First-principles data

compound	system	method	average DOS within approximately ±0.2 eV of the Fermi level [states/eV per atom]	spin polarization P close to the Fermi level [%]	maximum local spin moment [Bohr magnetons]
Ni (nickel)	(001)-oriented slab, ca. 9 Å thick, outermost nickel exchanged for palladium	DFT-PBEsol	1.512	-64.16	0.796